Simulation summary

Crystal, Space group, Theory, Principal EFG component Vzz at Bi [10²¹ V/m²], Bi quadrupolar asymmetry parameter ηQ, ²⁰⁹Bi quadrupole coupling constant [MHz]
PbBi2O4, Cmc21, r²SCAN+rVV10, -59.70, 0.26, 609.15